transition-state theory on RPBE//r2SCAN+rVV10 run on clean Si(001)-2×1 with a single As atom immediately beneath the site, reaction AsH3(g) → AsH2* + H* (dissociative adsorption) at the two atoms of one dimer (bare Si and bare Si), A = 2.36 nm² per surface cell (remark: r2SCAN+rVV10 missed its lab check on barriers) finished: log10 of the reaction rate per free site in s⁻¹ from the gas at 1 Torr and 400 °C = 0.3, log10 of the reaction rate per free site in s⁻¹ from the gas at 1 Torr and 600 °C = 0.9, log10 of the reaction rate per free site in s⁻¹ from the gas at 1 Torr and 800 °C = 1.2, log10 of the reaction rate per free site in s⁻¹ from the gas at 1 Torr and 1000 °C = 1.5
PBEsol ΔSCF on HSE06 geometries run on SiO2/4H-SiC stack with (0001) and (000-1) interfaces, Si atom (bonded to 4 C at 1.84 to 1.99 Å; bonded to the added C; 3.2 Å into the 4H-SiC from the interface at the Si face (0001) of 4H-SiC) at interstitial C (charge +2; 4.2 Å into the 4H-SiC from the interface at the Si face (0001) of 4H-SiC) in a stack (remark: atoms' shifts narrowly missed their lab check; one small model of the interface; a final state kept from drawing electrons into an empty level; the frozen core made Si's shifts 12% too large in test molecules) finished: Si 2p BE shift vs. the same atom without the defect = 1.34 eV, ΔEB^initial(Si 2p) vs. the same atom without the defect = 1.46 eV, Si 2p ΔBE, final-state part (with defect minus without, same atom) = -0.12 eV
hybrid DFT (HSE06) run on cubic GaP, Cl_P center, lowest-energy configuration for each charge state (remark: not checked against measurements) finished: relaxation volume for q = +2, EF at the VBM = 13.1 Å3, defect relaxation volume in charge state +2 at EF = E_CBM = 6.7 Å3, slope of defect formation energy vs. (001) biaxial tensile strain, charge state +2, Fermi level at VBM = -82 meV/%, linear coefficient of E_f(ε) for uniaxial stress in the [110] direction, ε > 0 in tension, charge state +2, εF at the VBM = -40 meV/%
DFT (r2SCAN) run on Si3Ge (P-4m2) with In on 1.04% of the Si sites (3.8×10²⁰ cm⁻³), ordered alloy, periodic array of neutral dopants, site beside 2 Si and 2 Ge, at the undoped r2SCAN lattice, site symmetry mm2 (remark: the same calculation in HSE06 missed its lab check; another form is close in energy, and other methods may prefer it) finished: change in m_opt with SOC relative to without SOC (undoped host, RBA, matched hole density) = 8 %
r2SCAN+rVV10 run on a shorted capacitor of wurtzite Al0.67Sc0.33N (0001) between Ir(110) electrodes, 8 cation planes thick, ordered alloy with zigzag chains of the rarer cation, fcc Ir strained to fit the film, abrupt single-domain model, planes counted from the interface that the polarization points away from (remark: not checked against measurements) finished: N(EF) in cation plane 1 = 0.042 per eV per cation, N(EF) in cation plane 2 = 0.0051 per eV per cation, N(EF) in cation plane 3 = 0.00047 per eV per cation, N(EF) in cation plane 4 = 0.00014 per eV per cation, N(EF) in cation plane 5 = 0.00027 per eV per cation, N(EF) in cation plane 6 = 0.0013 per eV per cation
ωB97M-V//ωB97X-D3(BJ) run on gaseous B(GeH3)Cl2, name: dichloro(germyl)borane (remark: not checked against measurements) finished: first vertical ionization energy = 10.43 eV, ionization energy (adiabatic) = 9.52 eV, EA_v = 0.27 eV, EA (adiabatic) = 0.69 eV, vertical electron detachment energy of the anion = 1.33 eV
DFT (r2SCAN) run on ZrN in Fm-3m, #225, silver diffusing by the vacancy mechanism, on the Zr sublattice, in a pair with one Zr vacancy (remark: not checked against measurements; activation energies built on it missed their lab check) finished: migration barrier in all three dimensions = 3.34 eV, highest transition-state energy among the impurity hops, referenced to the ground-state impurity–vacancy complex = 0.48 eV
r2SCAN+rVV10 run on HexSH adsorbed on bare Cu(111), coverage 0.67 × 10¹⁴ cm⁻², molecular state (remark: this method missed its lab check) finished: E_slab+ads − E_slab − E_ads,free = -1.41 eV
CCSD(T)//ωB97X-D3(BJ) run on the gas-phase dissociative ionization e⁻ + SO2(OH) → SO(OH) + O⁺ + 2 e⁻ (remark: not checked against measurements) finished: 0 K thermochemical limit for the reaction = 17.25 eV
DFT (LDA) run on anatase cell of 8 TiO2 units with 2 Sc and 1 W occupying Ti positions, lowest in energy of the configurations sampled, Cm structure relaxed to zero stress, undistorted anatase axes a ≤ b (remark: not checked against measurements; functionals disagree on whether it's polar; the cell is polar, so this may be a frozen ferroelectric's response; includes local shifts around the defects) finished: point-charge polarization with formal ionic charges = 2.8 μC cm⁻²
ωB97M-V//ωB97X-D3(BJ) run on gas-phase dissociative ionization e⁻ + YCl3(NCMe) → YCl3 + MeCN⁺ + 2 e⁻, NCMe: acetonitrile (remark: not checked against measurements) finished: 0 K thermochemical limit for the reaction = 13.21 eV
ωB97M-V without VV10//ωB97X-D3(BJ) run on gaseous SiMe2Br, name: bromodimethylsilicon (remark: not checked against measurements) finished: isotropic static electronic polarizability = 11.8 Å3
r2SCAN+rVV10 run on freestanding (101)-oriented HfO2 thin film 8 cation layers thick, cut from the ferroelectric orthorhombic Pca2_1 phase, polar axis along c, 3 O per surface replaced by 2 F each, per 36 Å² cell (remark: not checked against measurements; it may have no barrier to the lower form; only metastable) finished: d_1,2 (cation layers numbered from the P+ surface) = 1.784 angstrom, d_2,3 (cation layers numbered from the P+ surface) = 1.948 angstrom, d_3,4 (cation layers numbered from the P+ surface) = 1.789 angstrom, d_4,5 (cation layers numbered from the P+ surface) = 1.820 angstrom, d_5,6 (cation layers numbered from the P+ surface) = 1.919 angstrom, d_6,7 (cation layers numbered from the P+ surface) = 1.899 angstrom
r2SCAN-D4/SMD//B3LYP-D4 run on the aqueous cleavage of the Si-H bond of Si(SiH3)(OH)2-H (a cluster model of silicon) by OH⁻, 3 further explicit waters, etchant at 1 mol/L, associative path (remark: this method missed its lab check) finished: free energy of the pre-reaction complex with respect to the isolated reactants at 25 °C = -18.7 kJ/mol, ΔG‡(TS1) vs. separated reactants (Si–O formation, 25 °C) = 25.8 kJ/mol, Gibbs energy change from the separated reactants to the first intermediate (adduct) at 25 °C = 7.2 kJ/mol, G(TS2) − G(separated reactants) for the Si–H bond-breaking step at 25 °C = 19.8 kJ/mol, ΔG of the second intermediate vs. separated reactants (bond broken, new group bound to the center, 25 °C) = -10.6 kJ/mol, free energy of the H-transfer transition state TS3 relative to the isolated reactants at 25 °C = -9.6 kJ/mol
PBEsol on r2SCAN geometries run on TiAlN2 in I41/amd, #141, nickel diffusing by the vacancy mechanism, atomically ordered alloy, impurity substituting for nitrogen and paired with a vacant nitrogen site (remark: not checked against measurements; activation energies built on it missed their lab check) finished: migration barrier in all three dimensions = 3.35 eV, highest transition-state energy among the impurity hops, referenced to the ground-state impurity–vacancy complex = 1.13 eV
transition-state theory on HSE06-D3(BJ)//r2SCAN+rVV10 run on a-Al2O3 with a surface OH coverage of 7.2 per nm², reaction O-[C3H9Si]* + MoOCl4 → O-MoCl4(O[C3H9Si])* at a full inhibitor layer of (dimethylamino)trimethylsilane (bound by SiMe3(NMe2) + H* → SiC3H9* + C2H7N; 2.7 per nm²), A = 1.11 nm², P = 10 Pa (remark: not checked against measurements; an unconfirmed saddle; one patch of a glass that a learned potential made; the product can fall back, so it assumes a further step that takes 1 s; the slab has a lower form; with estimated vibrations) finished: log10(r_net / s⁻¹) per site at 250 °C, competing reactions neglected = -11.5, log10(r_net / s⁻¹) per site at 400 °C, competing reactions neglected = -9.1, log10(r_net / s⁻¹) per site at 550 °C, competing reactions neglected = -8.0
RPBE + dilute-defect thermodynamics run on NiAl in Pm-3m, #221, Al-rich by 0.2 at.% (remark: the same calculation in r2SCAN missed its lab check on diffusion in compounds; a lower path may exist) finished: total effective activation energy for diffusion by vacancy pairs (divacancies) at 300 °C, formation plus migration = 2.94 eV, effective activation energy for diffusion via the Al interstitial at 300 °C (formation + migration) = 4.71 eV
PBE0-D3(BJ)//ωB97X-D3(BJ) run on gas-phase dissociation LaCp → La + Cp (remark: not checked against measurements; a ground state's spin is unsure; an atom's spin-orbit lowering may be too small) finished: BDE(0 K) = 4.10 eV
DFT (PBEsol) run on interstitial H at the metastable form of the coincidence interface of Al-terminated θ-CuAl2(001) with Ta-terminated WC-type TaN(0001), 1 solute per 1.08 nm², 3:15 surface unit cell match, twist angle 15°, TaN strain 0.1% and -3.7% (remark: the same calculation in r2SCAN missed its lab check; an idealized interface, with no sites tried inside the TaN; the clean interface may be only metastable; the fracture surfaces are metastable; the conductor would break within itself first) finished: free-surface minus interface segregation energy per solute atom (Rice-Wang, negative = embrittling), with the solute on the CuAl2 fracture surface = -0.09 eV
transition-state theory on rev-vdW-DF2//r2SCAN+rVV10 (no better than guessing on published processes) run on pristine Cu(111) compared to a-SiO2 with a surface OH density of 4.1 per nm², initial uptake of (cyclopentadienyl)tris(dimethylamido)hafnium after the inhibitor HCOOH (100 Pa; a layer with a one-molecule gap in each cell wherever it stays), precursor partial pressure 10 Pa (remark: this method missed its lab check on sticking probabilities; first steps on ideal surfaces, not a film's selectivity; one patch of a glass that a learned potential made; the slab has a lower form; this approach missed its lab check on selectivity; uptake on SiO2 is rough) finished: log10 of the Cu(111)/SiO2 uptake rate ratio at 350 °C = -2.8
r2SCAN ΔSCF on r2SCAN+rVV10 geometries run on clean Mo(110), C atom (bonded to 2 H, C and Si) of intact adsorbed Si(nPr)Cl3, surface coverage 0.89 nm⁻² (remark: not checked against measurements; at best metastable, as a reacted form is lower) finished: core-level C 1s binding-energy shift (relative to C bonded to 2 H, C and Si in gaseous Si(nPr)Cl3, after adding the adsorbate-free surface's work function) = -1.11 eV, initial-state part of the C 1s shift (relative to C bonded to 2 H, C and Si in gaseous Si(nPr)Cl3, after adding the adsorbate-free surface's work function) = 1.02 eV, final-state (screening) part of the C 1s shift (relative to C bonded to 2 H, C and Si in gaseous Si(nPr)Cl3, after adding the adsorbate-free surface's work function) = -2.13 eV
r2SCAN+SOC run on LuOs2 in P63/mmc (remark: not checked against measurements) finished: G/A (ballistic) across (0001) = 0.750 ×10¹⁵ S/m², G/A (ballistic) across (10-10) = 0.421 ×10¹⁵ S/m², G/A (ballistic) across (11-20) = 0.426 ×10¹⁵ S/m², G/A (ballistic) across (10-11) = 0.561 ×10¹⁵ S/m², ballistic conductance per area, mean over all planes = 0.582 ×10¹⁵ S/m²
PBEsol ΔSCF on r2SCAN+rVV10 geometries run on hydroxylated m-ZrO2(-111) slab with 4.5 bridge-bonded OH per nm² of surface, Cl atom (in Cl2HHfO; bonded to Hf, and to Zr of the surface) of the adsorbed product of the step O-HfCl3* + H2O → O-HfCl2(OH)* + HCl (earlier: HfCl4 binds at O-H and loses Cl as HCl), surface coverage 0.75 nm⁻² (remark: not checked against measurements; the product may have lower forms) finished: Cl 2p3/2 binding energy shift relative to Cl bonded to Hf in gas-phase HfCl4 = -2.57 eV
B2GP-PLYP-D3(BJ)//ωB97X-D3(BJ) run on gaseous SiCl2(SMe2), name: dichloro(dimethyl sulfide)silicon (remark: not checked against measurements) finished: first vertical ionization energy = 8.25 eV, ionization energy (adiabatic) = 7.51 eV, AEA to a weakly bound anionic complex of fragments = 0.71 eV, VDE (fragmented anion, loosely held together) = 1.68 eV